Sc6InGaAl4N12 in Cm, No. 8 by DFT (PBEsol) (remark: doubtful: it relaxed to a cell whose proportions differ from the given one's by over 8%) -> energy of mixing from Sc3GaAl2N6 and Sc3InAl2N6 in the P3m1 structure -3.084 meV/atom, hole mass (harmonic mean over directions) 0.944 m_e